Simulation summary

the (0 0 1) InBa surface (Cmcm, orthorhombic) (5.5 Å film) was studied in r2SCAN, where its nearest-neighbor distance averaged over all atoms equals 3.306 Å, its slab thickness between the outermost nuclei equals 3.856 Å and its shortest interatomic contact equals 2.964 Å. Within r2SCAN, the (10-10) AlZn₃Y₄ surface (R-3m, rhombohedral) (4.3 Å film) is found to have a nearest-neighbor distance averaged over all atoms of 2.930 Å, a slab thickness between the outermost nuclei of 2.983 Å and a shortest interatomic contact of 2.861 Å. Within r2SCAN, the (100) surface of Ti2VC3 (I4/mmm) (7.5 Å film) is found to have a nearest-neighbor distance averaged over all atoms of 2.041 Å, a slab thickness between the outermost nuclei of 6.096 Å and a shortest interatomic contact of 1.955 Å. A sheet of Ga2Te5 (C2/m) (1 layer) was studied in HSE06+D3, where its nearest-neighbor distance averaged over all atoms equals 2.657 Å, its vertical distance between the top and bottom atoms equals 4.030 Å, its a equals 4.143 Å and its lattice constant b equals 16.21 Å. Within r2SCAN, the (10-10) AlTi₂ surface (P-62m, hexagonal) (13.0 Å film) is found to have a nearest-neighbor distance averaged over all atoms of 2.753 Å, a slab thickness between the outermost nuclei of 11.65 Å and a shortest interatomic contact of 2.711 Å. Within r2SCAN, the (0 1 0) W₃Ta₄ surface (Cm, monoclinic) (4.8 Å film) is found to have a nearest-neighbor distance averaged over all atoms of 2.602 Å, a slab thickness between the outermost nuclei of 2.985 Å and a shortest interatomic contact of 2.452 Å. Within r2SCAN, the (11-20) surface of NaZrS2 (R-3m) (7.2 Å film) is found to have a nearest-neighbor distance averaged over all atoms of 2.570 Å, a slab thickness between the outermost nuclei of 5.824 Å and a shortest interatomic contact of 2.459 Å. Within r2SCAN, the (0 0 1) ZnTi₂N surface (Cmcm, orthorhombic) (6.2 Å film) is found to have a nearest-neighbor distance averaged over all atoms of 2.161 Å, a slab thickness between the outermost nuclei of 4.355 Å and a shortest interatomic contact of 2.009 Å. Within r2SCAN+rVV10, a free-standing 2D crystal of GeI₂ (germanium diiodide) (R-3m, rhombohedral) (3 layers) is found to have a nearest-neighbor distance averaged over all atoms of 3.001 Å, a vertical distance between the top and bottom atoms of 17.29 Å and an average interlayer distance d of 6.899 Å. Within r2SCAN, the (11-20) BiTlNaRb surface (R3m, rhombohedral) (5.3 Å film) is found to have a nearest-neighbor distance averaged over all atoms of 3.232 Å, a slab thickness between the outermost nuclei of 3.445 Å and a shortest interatomic contact of 3.063 Å. Within PBEsol, the (10-10) Ni₅Pd surface (P-62m, hexagonal) (7.5 Å film) is found to have a nearest-neighbor distance averaged over all atoms of 2.387 Å, a slab thickness between the outermost nuclei of 6.046 Å and a shortest interatomic contact of 2.344 Å. Within HSE06, the (1 0 0) PbCs₂Br₄ surface (C2/m, monoclinic) (6.2 Å film) is found to have a nearest-neighbor distance averaged over all atoms of 3.200 Å, a slab thickness between the outermost nuclei of 3.919 Å and a shortest interatomic contact of 3.075 Å. Within r2SCAN, the (110) surface of Ag3CuAl3 (I4mm) (8.4 Å film) is found to have a nearest-neighbor distance averaged over all atoms of 2.669 Å, a slab thickness between the outermost nuclei of 6.535 Å and a shortest interatomic contact of 2.431 Å. Within r2SCAN, the (11-20) In₂CuNiPd surface (P3m1, trigonal) (6.4 Å film) is found to have a nearest-neighbor distance averaged over all atoms of 2.546 Å, a slab thickness between the outermost nuclei of 4.567 Å and a shortest interatomic contact of 2.466 Å. the (0 1 0) AlCo₃Mn₂ surface (Cmmm, orthorhombic) (17.8 Å film) was studied in PBEsol, where its nearest-neighbor distance averaged over all atoms equals 2.417 Å, its slab thickness between the outermost nuclei equals 15.80 Å and its shortest interatomic contact equals 2.406 Å. Within r2SCAN, the (1 0 0) Ni₂Ir₈V surface (C2/m, monoclinic) (6.5 Å film) is found to have a nearest-neighbor distance averaged over all atoms of 2.542 Å, a slab thickness between the outermost nuclei of 5.482 Å and a shortest interatomic contact of 2.499 Å. Within r2SCAN, the (100) surface of LaCuGa3 (I4mm) (6.4 Å film) is found to have a nearest-neighbor distance averaged over all atoms of 2.614 Å, a slab thickness between the outermost nuclei of 4.743 Å and a shortest interatomic contact of 2.358 Å. Within PBEsol, a film with its surfaces parallel to the (10-10) planes of Bi₂InPd₆ (about 13 Å thick (on the ordered crystal's own axes), with Zn for the outermost Pd) is found to have a nearest-neighbor distance averaged over all atoms of 2.659 Å, a vertical distance between the top and bottom atoms of 11.49 Å and a distance from a substituent to the closest unsubstituted atom of the slab of 2.546 Å. Within PBEsol, the (1 0 1) ordered Hf₀.₅Ti₁.₅Mn surface (P4/mmm, tetragonal) (8.6 Å film) is found to have a nearest-neighbor distance averaged over all atoms of 2.523 Å, a slab thickness between the outermost nuclei of 7.433 Å and a shortest interatomic contact of 2.358 Å. A (0 0 1)-oriented surface of Al₂O₃ (alumina) (P2₁/c, monoclinic) (7.5 Å film) was studied in HSE06, where its nearest-neighbor distance averaged over all atoms equals 1.733 Å, its slab thickness between the outermost nuclei equals 9.251 Å and its shortest interatomic contact equals 1.698 Å. Within r2SCAN, the (100) surface of Ta3Ni4 (I4/mmm) (6.3 Å film) is found to have a nearest-neighbor distance averaged over all atoms of 2.472 Å, a slab thickness between the outermost nuclei of 4.571 Å and a shortest interatomic contact of 2.446 Å. A film with its surfaces parallel to the (10-10) planes of Au₆Ca₂Sb (about 11 Å thick (on the ordered crystal's own axes), with Ag for the outermost Au) was studied in PBEsol, where its nearest-neighbor distance averaged over all atoms equals 2.805 Å, its vertical distance between the top and bottom atoms equals 9.733 Å and its distance from a substituent to the closest unsubstituted atom of the slab equals 2.697 Å. Within r2SCAN, a (1 0 0)-oriented surface of CuZrF₆ (copper(II) hexafluorozirconate) (C2/m, monoclinic) (8.6 Å film) is found to have a nearest-neighbor distance averaged over all atoms of 1.901 Å, a slab thickness between the outermost nuclei of 9.111 Å and a shortest interatomic contact of 1.756 Å. Within r2SCAN+D3(BJ), a free-standing 2D crystal of W₂NbS₅Te (Cm, monoclinic) (2 layers) is found to have a nearest-neighbor distance averaged over all atoms of 2.445 Å, a vertical distance between the top and bottom atoms of 9.871 Å and an average interlayer distance d of 6.339 Å. the (1 1 1) Ru₃V surface (Pm-3m, cubic) (8.7 Å film) was studied in r2SCAN, where its nearest-neighbor distance averaged over all atoms equals 2.499 Å, its slab thickness between the outermost nuclei equals 6.440 Å and its shortest interatomic contact equals 2.465 Å. Within r2SCAN, the (0 1 0) InAuLa surface (Pnma, orthorhombic) (9.6 Å film) is found to have a nearest-neighbor distance averaged over all atoms of 2.926 Å, a slab thickness between the outermost nuclei of 7.736 Å and a shortest interatomic contact of 2.765 Å. The (10-11) surface of V5Co8 (R-3m) (11.8 Å film) was studied in PBEsol (remark: doubtful), where its nearest-neighbor distance averaged over all atoms equals 2.331 Å, its slab thickness between the outermost nuclei equals 11.16 Å and its shortest interatomic contact equals 2.233 Å. the (0 1 0) AuSbS₂ surface (P-1, triclinic) (11.6 Å film) was studied in r2SCAN, where its nearest-neighbor distance averaged over all atoms equals 2.327 Å, its slab thickness between the outermost nuclei equals 9.864 Å and its shortest interatomic contact equals 2.298 Å. A (10-11)-oriented surface of V₂S₃ (vanadium(III) sulfide) (R-3c, rhombohedral) (9.3 Å film) was studied in PBEsol, where its nearest-neighbor distance averaged over all atoms equals 2.240 Å, its slab thickness between the outermost nuclei equals 10.09 Å and its shortest interatomic contact equals 2.134 Å. the (0 0 1) WNb₂ surface (I4/mmm, tetragonal) (4.9 Å film) was studied in r2SCAN, where its nearest-neighbor distance averaged over all atoms equals 2.708 Å, its slab thickness between the outermost nuclei equals 2.893 Å and its shortest interatomic contact equals 2.708 Å. The (11-20) surface of Cr2GaC (R3m) (5.6 Å film) was studied in PBEsol, where its nearest-neighbor distance averaged over all atoms equals 2.040 Å, its slab thickness between the outermost nuclei equals 4.313 Å and its shortest interatomic contact equals 1.857 Å. Within r2SCAN, the (11-20) surface of AgInSn (R3m) (8.4 Å film) is found to have a nearest-neighbor distance averaged over all atoms of 2.828 Å, a slab thickness between the outermost nuclei of 7.316 Å and a shortest interatomic contact of 2.770 Å.